Calculated properties

Formula	Space group	Method	Average DOS within approximately ±0.2 eV of the Fermi level [states/eV per atom]
Ti5Cd3	Cmmm	DFT (LDA)	1.236